First-principles data

Compound & Space group & Case & Functional & Remark & Result \\
\hline
zinc-blende GaAs & #216 & Hf dopant on a Ga site, defect charge of +1 & DFT-r2SCAN & such values missed their lab check, which had only other elements; one k-point can split like atoms by about 0.3 eV & initial-state Ga 2p BE shift vs. the perfect crystal (avg. of 12 atoms, 4.1 Å from defect center) 0.29 eV \\
wurtzite GaN & - & N vacancy adjacent to a B dopant on a Ga site, defect charge of +3 & DFT-r2SCAN & such values missed their lab check, which had only other elements & Ga 2p XPS binding energy shift from the pristine host (initial-state approximation, one atom 2.9 Å away from the defect center) 1.43 eV; initial-state Ga 2p BE shift vs. the perfect crystal (avg. of 2 atoms, 3.0 Å from defect center) 2.01 eV; Ga 2p XPS binding energy shift from the pristine host (initial-state approximation, one atom 3.1 Å away from the defect center) 1.90 eV; initial-state Ga 2p core-level binding energy shift relative to the pristine crystal, averaged over 2 atoms at 3.2 Å from the defect center (lower value of 2 inequivalent site types at that distance) 1.12 eV; initial-state Ga 2p core-level binding energy shift relative to the pristine crystal, averaged over 2 atoms at 3.2 Å from the defect center (higher value of 2 inequivalent site types at that distance) 1.17 eV; initial-state Ga 2p BE shift vs. the perfect crystal (avg. of 2 atoms, 3.6 Å from defect center) 1.00 eV \\
InGaZnO₄ & #10 & F interstitial defect adjacent to a Mg dopant on a Zn site, net charge -1, row-wise ordering of Ga and Zn atoms & DFT-r2SCAN & such values missed their lab check, which had only other elements & Ga 2p XPS binding energy shift from the pristine host (initial-state approximation, one atom 2.5 Å away from the defect center) -0.52 eV; Zn 2p XPS binding energy shift from the pristine host (initial-state approximation, one atom 2.5 Å away from the defect center) -0.64 eV; In 3d XPS binding energy shift from the pristine host (initial-state approximation, one atom 3.1 Å away from the defect center) -0.18 eV; In 3d XPS binding energy shift from the pristine host (initial-state approximation, one atom 3.2 Å away from the defect center) -0.19 eV; Ga 2p XPS binding energy shift from the pristine host (initial-state approximation, one atom 3.2 Å away from the defect center) -0.43 eV; In 3d XPS binding energy shift from the pristine host (initial-state approximation, one atom 3.9 Å away from the defect center) -0.17 eV \\